First-principles data

* Zn2SeTe (space group Cm): LDA harmonic mean of the directional hole effective masses 0.175 m_0
* In5Te6 (space group C2/m): GGA-PBEsol bulk modulus 40 GPa